Calculated properties

When SrGa2S4 [Fddd] is calculated with DFT (r2SCAN), the c-axis hole effective mass is 0.59 m₀, the a-axis hole mass mh,a is 1.7 m₀ and the m*h,b is 3.4 m₀.

When monoclinic Ti₆O₁₁(OH)₂ [C2/m] is calculated with DFT (r2SCAN), the effective mass of holes in a direction inclined at 20° to [101̄] is 9.4 m₀, the m*h,b is 13 m₀ and the effective mass of holes in a direction inclined at 6° to [101] is 19 m₀.

When triclinic Cu₂Mn(AsO₄)₂ [P1̄] is calculated with r2SCAN+U, the hole effective mass at 8° from the a axis is 1.4 m₀ and the mh* (17° from b*) is 12 m₀.

When monoclinic C₂H₈Cl₃CuN [C2/c] is calculated with r2SCAN+rVV10, the hole eff. mass (3° from c) is 13 m₀.

We ran DFT (r2SCAN) on BiScTeO6 [P-31c] and found that its ab-plane hole mass is 0.73 m₀ and its c-axis hole effective mass is 0.54 m₀.

When trigonal KPbMgCl₆ [P3̄1c] is calculated with r2SCAN+rVV10, the ab-plane hole mass is 16 m₀.

We ran r2SCAN+rVV10 on monoclinic AgSe₂O₅ [C2/c] and found that its hole eff. mass (12° from c) is 0.89 m₀, its hole effective mass at 12° from the normal to the bc plane is 3.0 m₀ and its m*h,b is 4.2 m₀.

When rhombohedral Rb₃Ac₃HfO₈ [R3̄m] is calculated with DFT (r2SCAN), the ab-plane hole mass is 0.97 m₀ and the c-axis hole effective mass is 4.5 m₀.